Simulation summary

Compound & Space group & System & Method & Result \\
\hline
MgLaIrGe2 & I-4m2, #119 & - & HSEsol & near-Fermi-level density of states (DOS, window half-width ≈ 0.2 eV) 0.303 states/eV per atom \\
NbSn2Se2S4 & C2/m, #12 & -0.75% (001) biaxial strain & HSE06+D3(BJ) & near-Fermi-level density of states (DOS, window half-width ≈ 0.2 eV) 0.153 states/eV per atom; strain energy per atom 0.842 meV atom⁻¹; average in-plane normal stress (+ tensile, − compressive) -0.882 GPa \\